DFT results

| Compound | Symmetry | System | Theory | Remark | Result |
|---|---|---|---|---|---|
| Ag4O3 | I41/amd | - | DFT-r2SCAN | - | mean atomic volume 16 A^3/atom |
| β-Sr2SiO4 | P21/c | (10-1) surface | HSE06, as a correction to r²SCAN | - | HSE06 ionization potential 6.39 eV; EA (HSE06) 0.08 eV |
| SbB₁₅Se₁₆ | No. 8 | - | r²SCAN+D4 | - | lowest optical phonon frequency at Γ 46 cm-1; highest phonon frequency at Γ with the non-analytical term correction 1025 cm-1 |
| SnLa₄O₈ | No. 12 | - | r²SCAN+U+rVV10 | - | mean atomic volume 17 A^3/atom |
| GaNi₉Sr₂ | No. 65 | double counting: fixed, kelvin: 600 | r²SCAN+DMFT at 600 K with a fixed double counting | - | minimum of the magnetic-ion character at the VBM and at the CBM (DMFT, 0 if gapless or if the gap is set by a wide band) 0.00 % |
| orthorhombic TiCaO₃ | - | - | DD-r²SCANH | - | DD-r2SCANH minimum direct gap minus fundamental gap 0.00 eV |
| Zn₂Pd₅As | No. 55 | - | DFT-r2SCAN | - | magnetization M 0.0 μB per atom |
| HfAl₆Lu₁₇O₃₆ | No. 1 | - | DFT-r2SCAN | - | heat of formation -3.7 eV/atom |
| wurtzite ZnS | No. 186 | silver interstitial | the study of a defect (r²SCAN, against HSE06's band edges, with one trapped carrier's self-interaction removed) | - | E_form (mid-gap Fermi level, growth conditions favoring the defect) 2.14 eV; interstitial E_f at EF = Eg/2 (elemental chemical potential) 2.14 eV |
| Mg3Ag4In | R-3m | (0001) surface | r²SCAN+rVV10 | - | E_surf 1.2 J/m² |
| Sr5Sn2Bi | I4/mcm | (112) surface | r²SCAN+rVV10 | - | E_surf 0.7 J/m² |
| AuRb₄I₃ | No. 65 | - | r²SCAN+rVV10 | - | shear elastic modulus 6 GPa; tensile modulus 15 GPa |
| ZnPtSr₂ | No. 160 | - | r²SCAN+rVV10 | - | heat of formation -0.6 eV/atom |
| Mg5Se4S | R-3m | - | DFT-HSE06 | - | computed minimum direct band gap 3.54 eV |
| Na2Pb3I8 | C2/m | - | r²SCAN+rVV10 | with most of the surface rearranged | elongation of the equilibrium crystal habit 1.022; area fraction of the dominant facet family in the Wulff shape 55 %; Wulff-shape surface energy Σγ_hkl A_hkl/ΣA_hkl 0.14 J/m²; 5 nm particle formation energy -0.875 eV/atom; degree of sphericity of the equilibrium crystal habit 0.77 |
| NH₃BH₃ | No. 36 | - | r²SCAN+rVV10 | - | incompressibility 13 GPa |